{"compound": "Li₃Mn₂La", "space_group": "#191", "system": "uniaxial strain ∥ [11̄00]: +2.4%", "method": "DFT-PBEsol", "mean density of states in a window of roughly ±0.4 eV centred on EF [states/eV per atom]": 0.810, "largest atomic spin magnetic moment [μ_B]": 3.360, "E_strain [meV per atom]": 1.505, "σ_uniaxial (tensile > 0) [GPa]": 0.885}
{"compound": "In₂Ag₉Au", "space_group": "#65", "method": "DFT (LDA)", "mean density of states in a window of roughly ±0.4 eV centred on EF [states/eV per atom]": 0.293}
{"compound": "Fe₄ZnCaO₈", "space_group": "#160", "method": "DFT-PBE", "mean density of states in a window of roughly ±0.4 eV centred on EF [states/eV per atom]": 0.469, "spin polarization near the Fermi level [%]": -19.04, "largest atomic spin magnetic moment [μ_B]": 3.468}
{"compound": "TiNbTaHfO₈", "space_group": "#35", "method": "BLYP", "mean density of states in a window of roughly ±0.4 eV centred on EF [states/eV per atom]": 0.471, "spin polarization near the Fermi level [%]": 42.96, "largest atomic spin magnetic moment [μ_B]": 0.678}
{"compound": "SnMoO₄", "space_group": "#31", "method": "rSCAN", "mean density of states in a window of roughly ±0.4 eV centred on EF [states/eV per atom]": 0.122, "spin polarization near the Fermi level [%]": 98.19, "largest atomic spin magnetic moment [μ_B]": 1.804}
{"compound": "Mo₂VN₃", "space_group": "#187", "system": "(112̄0) biaxial strain, ε∥ = +2.4%, ε⊥ = 0", "method": "DFT (LDA)", "mean density of states in a window of roughly ±0.4 eV centred on EF [states/eV per atom]": 0.519}
{"compound": "Ti₄SSe₆Te", "space_group": "#6", "method": "PBE+D3(BJ)", "mean density of states in a window of roughly ±0.4 eV centred on EF [states/eV per atom]": 0.497}
{"compound": "Pt₈Ge₃Si₅", "space_group": "#6", "method": "rSCAN", "mean density of states in a window of roughly ±0.4 eV centred on EF [states/eV per atom]": 0.252}
{"compound": "Mo₃NbSe₈", "space_group": "#25", "system": "(001)-plane biaxial strain: -0.75%", "method": "LAK", "remark": "doubtful", "mean density of states in a window of roughly ±0.4 eV centred on EF [states/eV per atom]": 0.247}
{"compound": "Ti₄CN₃", "space_group": "#47", "method": "DFT-PBE", "mean density of states in a window of roughly ±0.4 eV centred on EF [states/eV per atom]": 0.363}
{"compound": "Si₇Ge₃Sn₄", "space_group": "#160", "system": "(101̄0)-plane biaxial strain: +2%", "method": "DFT-r2SCAN", "mean density of states in a window of roughly ±0.4 eV centred on EF [states/eV per atom]": 0.115}
{"compound": "spinel Ti₂LiO₄", "space_group": "#227", "method": "DFT-r2SCAN", "mean density of states in a window of roughly ±0.4 eV centred on EF [states/eV per atom]": 0.344}